DFT results

## HgBeTe2 (space group Pna21)
r2SCAN+rVV10 results
bulk modulus: 51 GPa

## ordered Zr0.5Ti0.5Se2 (space group P2/m, monoclinic)
vdW-DF3-opt2 results
density: 5.47 g/cm³
energy above competing phases: 19 meV/atom
states at Fermi level: 0.20 per eV per atom